- AsEuGeRu₂ (No. 107): r²SCAN mean atomic volume 18.4 A^3/atom
- BaSrCrAmO6 (C2/c): r2SCAN+U energy offset ΔE to the next same-spin valence band 0.00 eV
- AuFeNi₂ (No. 47): r²SCAN net magnetization 1.13 μB per atom
- ordered ScI₀.₅Br₁.₅ (No. 12): r2SCAN+rVV10 shortest Sc–Br bond length 2.70 Å, shortest Sc–I bond length 2.93 Å